RPBE on rescaled rev-vdW-DF2 geometries gives atomic sulfur on W(100) (1.2 S/nm², most stable site) (remark: the same calculation in rev-vdW-DF2 missed its lab check on pure metals) a S adsorption energy E_ads referenced to gas-phase H2S minus H2 (negative values are exothermic) of -2.63 eV. ωB97M-V//r²SCAN+rVV10 gives F2 adsorbed on bare monoclinic HfO2(001) (coverage 0.95 per nm², reacted: split into 2 × F (on Hf), 1 F-F bond opened) (remark: not checked against measurements; the surface is metastable, as it has a lower form) a reactive chemisorption energy, gas-phase reference (negative = exothermic) of -6.67 eV. HSE06 on r²SCAN+rVV10 geometries gives wurtzite GaN doped with 33.3% Lu on the cation sites ((0001) film, 0% biaxial strain, one Ga32Lu16N48 SQS, lowest-barrier unconstrained switching path found, 48 f.u.) a calculated bandgap (at the transition state) of 2.87 eV. r²SCAN on HSE06 geometries gives the (V_C–Be_C) defect complex in cubic diamond (C) (-3 charge state, S = 1/2, symmetry close to Cs) a sum of Be atomic spin populations of -0.01 electrons and a sum of C atomic spin populations of 1.01 electrons.